Calculated properties

Task: estimate the r2SCAN + Landauer transport result for C at the grain boundary of a Σ7 (321)[-111] symmetric tilt bicrystal of bcc Mo (interstitial, 2.69 solute atoms/nm²) (remark: this method missed its lab check on pure metals' clean boundaries; the solute changed the boundary's structure; may not be converged).
Answer: added area-specific resistance vs. the undoped boundary 0.060 fΩ m², ASR (area-specific resistance) 0.827 fΩ m², average electron reflection coefficient 49.6 % and Landauer conductance per unit cross-sectional area 0.6000 ×10¹⁵ S/m²